Task: estimate the r2SCAN on HSE06 geometries result for the Hf_Al-N_O complex in sapphire (Al2O3) (charge +1, spin 1/2, about C1 symmetry, nucleus: O with 4 Al at 1.87 to 2.01 Å, 2.73 Å from the atom with the most spin) (remark: in a test radical the isotropic part was over 25% off the all-electron value).
Answer: isotropic ¹⁷O hyperfine constant A_iso -5.01 MHz and electron–nuclear dipolar coupling constant T for ¹⁷O (A∥ = A_iso + 2T) -3.99 MHz

Q: What does r2SCAN+rVV10 give for Hf on Mo's site near the interface of amorphous HfO2 on monolayer MoS2 (3.0 Å into the monolayer MoS2 from interface 2, at a site bonded to 6 S) (remark: one site in one model; a broken-symmetry spin state)?
A: The CTL (+1/0) referenced to the VBM of single-layer MoS2 is 0.00 eV and the CTL (0/-1) referenced to the VBM of single-layer MoS2 is 0.49 eV.

Task: estimate the HSE06-D3(BJ)//r2SCAN+rVV10 result for the reaction Al(NMe2)2* + F* → Al vacancy + AlF(NMe2)2(g) at a top Al atom (originally bonded to 5 F) on (11-20)-oriented α-AlF3 (simulation cell with a 1.39 nm² cross-section parallel to the surface) (remark: not checked against measurements; a state may be metastable).
Answer: desorption energy (E_des) of the etch product 4.17 eV

Q: What does rev-vdW-DF2 give for an ordered monolayer of the thiol C6H6S (R-SH → RS* + H*, R = phenyl, H* on a surface anion) on bare tetragonal SrTiO3(001), TiO2-ended (3.3 molecules per square nanometre, with 1 in the computational cell) (remark: not checked against measurements)?
A: The monolayer formation energy per molecule from the uncoated substrate and the vapor (negative values favorable) is -1.43 eV and the energy change per unit area on reaction of the gas with the uncoated surface (negative if energy is released) is -4.7 eV/nm².

Task: estimate the r2SCAN+rVV10 result for the band of the twist of NH2 bonded to Hf and Si (mixed with the rock of NH2 bonded to Hf and Si; one mode per cell) at the reacting site before the step N-Hf(NH2)(NEtMe)2* + NH3 → N-Hf(NH2)2(NEtMe)* + HNEtMe (earlier: Hf(NEtMe)4 binds at N-H and loses NEtMe as HNEtMe, then NH3 replaces the grafted group's NEtMe with NH2, releasing HNEtMe) on (0001) surface of β-Si3N4 bearing 6.0 NH2 and 6.0 NH per square nanometer (cell covering 1.5 square nanometres) (remark: such values missed their lab check in r2SCAN+rVV10).
Answer: harmonic vibrational frequency 919 1/cm

Q: What does harmonic transition-state theory on optB88-vdW//rev-vdW-DF2 give for the dissociation of adsorbed H2O into adsorbed OH and H on C6H6-precovered Mo(110) (1.7 C6H6 per nm²) (1.75 nm² of surface per periodic cell) (remark: the same calculation in rev-vdW-DF2 missed its lab check on clean surfaces' barriers; any barrier to entering the layer is left out)?
A: The log10(reaction probability per collision from the gas) at 300 °C, site blocking by the layer ignored is -0.2.

Task: estimate the RPBE on r2SCAN geometries result for interstitial zinc (Zn_i) diffusion in N2TaTi in I41/amd (alloy with ordered site occupancies) (remark: not checked against measurements).
Answer: migration energy along [100] 0.62 eV, activation energy for migration in three dimensions 0.74 eV and dissolution energy of Zn at the rate-limiting saddle point (reference: bulk zinc) 9.41 eV

Q: What does r2SCAN give for Au_Ti in rutile O2Ti in P42/mnm (net spin moment: 0 μB for charge +1, 1 μB for charge 0) (remark: one charge is never the lowest (negative U); depends on the cell's size; the host also self-traps holes; a lower state was found; such energies were too low in their lab check)?
A: The vertical optical emission energy, defect to valence band, charge 0 before capture is 0.29 eV and the E_abs for hole photoemission to the valence band from q = +1 (vertical) is 1.99 eV.

Task: estimate the PBEsol result for O at a vacancy of Os near Os on Al's site in Al3Os2 in I4/mmm (replacing one 4e Al atom) (remark: not checked against measurements).
Answer: formation energy relative to that of off-center O on Al's site, at the 4e Al site -0.75 eV

Q: What does r2SCAN give for NbAl3 in I4/mmm (D022 structure, under a constant hydrostatic pressure of 8 GPa)?
A: The a-axis length is 3.767 Å and the lattice constant c is 8.414 Å.

Q: What does PBEsol ΔSCF on r2SCAN+rVV10 geometries give for an N atom (in C6H18N3Ti; bonded to 2 C and Ti, and to Ir of the surface; one of 2 alike) of the adsorbed product of the step Ti(NMe2)4 → Ti(NMe2)3* + NMe2* on pristine Ir(111) (coverage 0.98 × 10¹⁴ cm⁻²) (remark: not checked against measurements; the product may have lower forms)?
A: The N 1s BE shift vs. N bonded to 2 C and Ti in Ti(NMe2)4(g) (adsorbate-free surface WF added) is 1.41 eV.

Q: What does r2SCAN+rVV10 give for SiMe3(NHSiMe3) adsorbed on Si0.5Ge0.5(100)-(2×1), with one Cl on each dimer atom (molecular adsorption, coverage 0.82 nm⁻²) (remark: not checked against measurements; one random arrangement of the alloy)?
A: The E_slab+ads − E_slab − E_ads,free is -0.50 eV.

Task: estimate the rev-vdW-DF2 result for CH2C(O)CCHCHC* on Pt(111).
Answer: Bader net charge Q_ads -0.29 e, work function change upon adsorption at one adsorbate per 1.29 nm² -0.25 eV and highest harmonic vibrational frequency of the adsorbate 3044 1/cm

Task: estimate the r2SCAN result for an O atom (bonded to 4 Zn; 2.52 Å from the defect) at an O vacancy (charge 0; the missing O was bonded to 3 Zn; nearest metals Zn at 1.6 Å, Zn at 1.7 Å, Zn at 2.1 Å, Zn at 3.0 Å and Zn at 3.0 Å) in amorphous In-Ga-Zn oxide (In:Ga:Zn = 1:1:4) (remark: not checked against measurements; a learned potential made the glass; with the core hole its sign may differ).
Answer: initial-state O 1s core-level binding energy shift relative to the O average in the defect-free film 0.40 eV and ΔE_B(O 1s, initial state) with respect to the same site in the defect-free cell 0.20 eV

Task: estimate the r2SCAN+rVV10 result for polar Pca2₁ Hf0.25Zr0.75O2 containing Mg on 3.12% of cation sites together with compensating O-site vacancies on 1.56% of O sites (cell relaxed to zero stress, single Zr24Hf7MgO63 SQS, all units switched together through Pbcm, oxygen penetrating the cation planes).
Answer: transition-state cell volume normalised by the number of cation sites 32.99 Å3 and theoretical VBM–CBM gap (at the transition state) 3.8 eV

Task: estimate the ωB97X-D3(BJ) result for a reaction intermediate of IrCl(CO)3 + Si2H6 → IrH(CO)3 + SiH3SiH2Cl (ligand exchange, gas phase) (2S+1 = 1, sole reacting bonds present: Ir–Cl (reactant side), Ir–H (product side)).
Answer: length of the Ir–Cl bond that is cleaved in the reaction 2.38 Å, Mayer bond order for the iridium–chlorine bond that undergoes cleavage in the reaction 0.68, length of the Si–H bond that is cleaved in the reaction 2.65 Å, Mayer bond order for the silicon–hydrogen bond that undergoes cleavage in the reaction 0.09, iridium–hydrogen distance for the bond that the reaction forms 1.61 Å and Mayer bond order of the Ir–H bond formed in the reaction 0.78

Q: What does LC-ωPBE-D3(BJ)/SMD//B3LYP-D4 give for the rupture of the silicon-silicon bond of SiH2-SiH2 by the aqueous OH⁻ anion in the SiH2(SiH2)4 ring used to model amorphous silicon (explicit solvation by 3 further H2O, 1 mol dm⁻³ etchant, by an associative mechanism) (remark: this method missed its lab check)?
A: The ΔG_RC relative to isolated reactants (T = 25 °C) is 35.2 kJ mol⁻¹, the first transition-state free energy referenced to the reactants at infinite separation (silicon–oxygen bond formation, 25 °C) is 51.6 kJ mol⁻¹, the Gibbs energy change from the separated reactants to the first intermediate (adduct) at 25 °C is 33.8 kJ mol⁻¹, the Gibbs energy change from the separated reactants to transition state 2 (Si–Si bond scission) at 25 °C is 68.8 kJ mol⁻¹, the Gibbs free energy change at 25 °C from the separated reactants to the second intermediate, with the bond broken and a new group bonded to the central atom is 33.4 kJ mol⁻¹ and the Gibbs free energy of TS3 (H transfer) relative to the separated reactants at 25 °C is 41.1 kJ mol⁻¹.

Q: What does r2SCAN give for Co impurity in Ag in Fm-3m (remark: this method missed its lab check on differences between solutes)?
A: The activation energy for vacancy-mediated diffusion at equilibrium, referenced to the most stable site is 1.52 eV.

Task: estimate the rev-vdW-DF2 result for an ordered monolayer of the carboxylic acid C7HF5O2 (R-COOH → RCOO* + ½ H2, R = pentafluorophenyl) on bare Ru(0001) (remark: this kind of calculation missed its lab check).
Answer: energetically most favorable coverage on a per-molecule basis (out of 2.65, 3.17 and 3.97) 3.97 molecules/nm²

Task: estimate the r2SCAN+rVV10//rev-vdW-DF2 result for WOF4(ads) → WF4(ads) + O(ads) on WSi2(112) (tetragonal, Si termination, I precoverage 5.6 nm⁻²) (1.24 nm² of surface per periodic cell) (remark: the same calculation in rev-vdW-DF2 missed its lab check on clean surfaces' barriers; the layer has a lower arrangement that the search missed; the surface itself rearranges; the layer rearranges into a higher form than its reference, and a lower one may exist; may include a further rebuilding of the surface; DFT didn't follow the whole path; it binds differently on the clean surface; the clean surface's value is doubtful).
Answer: ΔΔE_TS (covered − clean, each vs. gas phase) 1.30 eV

Q: What does harmonic transition-state theory on optB88-vdW//rev-vdW-DF2 give for the reaction BC* → B* + C* on Al/Co-terminated CoAl(110) (remark: the same calculation in rev-vdW-DF2 missed its lab check on barriers; the saddle has no imaginary mode on a rigid slab)?
A: The log10 k_b (s⁻¹ per site, unit coverages) at 300 °C is 0.0.

Q: What does r2SCAN+rVV10//rev-vdW-DF2 give for atomic O adsorbed on Ru/Si-terminated CsCl-type RuSi(110) precovered with 12.3 O per nm² (0.97 nm² of surface per periodic cell) (remark: the same calculation in rev-vdW-DF2 missed its lab check on clean surfaces; the surface itself rearranges; the layer rearranges into a higher form than its reference, and a lower one may exist; the layer has a lower arrangement that the search missed; the search may have missed a lower arrangement of the layer; may include a further rebuilding of the surface)?
A: The formation energy relative to H2O(g) and H2(g) is -0.73 eV and the E_ads − E_ads(clean surface), positive if weaker is -0.42 eV.

Q: What does r2SCAN give for an O atom (bonded to 4 In; 3.99 Å from the defect) at interstitial H (charge +1; as a hydroxyl; nearest metals Zn at 2.4 Å, In at 2.6 Å, Zn at 2.7 Å, In at 2.7 Å and In at 2.8 Å) in In-Zn-O in the amorphous phase (In:Zn at. ratio 5:1) (remark: such values missed their lab check; a learned potential made the glass; the sign means little, as η is near 1)?
A: The C_Q(¹⁷O) is 1.72 MHz and the quadrupolar asymmetry parameter η_Q is 0.99.

Task: estimate the B3LYP-D4/C-PCM result for the aqueous cleavage of the Si-O bond of Si(OH)F2-OSiH3 (a cluster model of SiO2) by OH⁻ (4 further explicit waters, etchant at 1 mol/L, associative path) (remark: this method missed its lab check).
Answer: Gibbs energy change at 25 °C on going from the structure at the foot of the ωB97M-V barrier to the one at its top 53.1 kJ mol⁻¹

Task: estimate the HISS result for In_Hf in ferroelectric orthorhombic HfO2 (net spin moment: 1 μB for charge -2, 0 μB for charge -3) (remark: one charge is never the lowest (negative U); the same atoms are lower as another defect; this method missed its lab check).
Answer: (3−/2−) defect level above the top of the valence band 6.01 eV and (3−/2−) defect level below the bottom of the conduction band 0.96 eV

Q: What does HSE06 give for fluorine interstitial (F_i) in amorphous In-Zn oxide with In:Zn = 2:1 (mean over 3 sites with 2 In + 1 Zn around the defect's anion, Fermi level at the conduction band minimum, against ½F2) (remark: a learned potential made the glass; not checked against measurements)?
A: The energy required to form the defect in charge state -1 is -2.80 eV.

Task: estimate the ωB97X-D3(BJ) result for gaseous TeH(NEt2)⁻ (doublet, in loosely held pieces, anion of: (diethylamido)hydridotellurium).
Answer: ZPE correction 3.834 eV

Task: estimate the CCSD(T)//ωB97X-D3(BJ) result for the gas-phase proton-transfer reaction AlHCl2 + H2 → AlH2Cl + HCl.
Answer: heat of reaction ΔH at 298 K 145.7 kJ mol⁻¹

Q: What does HSE06 give for v_O in GaInO4Zn in P2/m (Ga and Zn ordered in rows, charge +1, spin 1/2, on the O site with 3 In and 1 Zn at a mean 2.12 Å, about Cs symmetry, nucleus: In with 5 O at 2.12 to 2.20 Å, with the most spin) (remark: this charge is never the stable one)?
A: The quadrupolar coupling constant C_Q of ¹¹⁵In is 174 MHz, the electric field gradient asymmetry parameter is 0.12, the net spin within the atom's Voronoi cell is 0.151 electrons, the s-orbital spin population in the atom's PAW sphere is 0.037 electrons, the N_p↑ − N_p↓ in the atom's PAW sphere is 0.022 electrons and the d-orbital spin population in the atom's PAW sphere is 0.008 electrons.

Task: estimate the DD-r2SCAN result for the Ga_As-S_As complex in cubic AsGa (ground-state configuration in each charge state).
Answer: P_min (q = -1, E_F at VBM), lowest principal value of the elastic dipole tensor P_ij (P > 0 for expansion) 0.4 eV, middle principal elastic dipole moment at charge -1, Fermi level at VBM (sign convention: positive expands the crystal) 1.0 eV and largest elastic dipole eigenvalue at charge -1, Fermi energy at the valence-band maximum (positive if the lattice expands) 1.6 eV

Q: What does r2SCAN-D4//ωB97X-D3(BJ) give for the gas-phase ligand-exchange reaction WH2Cl4 + BH3 → WH3Cl3 + BH2Cl (remark: not checked against measurements)?
A: The heat of reaction ΔH at 298 K is -49.0 kJ mol⁻¹.

Task: estimate the PBEsol result for the F_S-H_i complex in 2H-MoS2 in P63/mmc (2H polytype, at the measured lattice, charge -1, Cs symmetry, local vibrational mode: the 2nd highest of 4).
Answer: harmonic frequency 1102 1/cm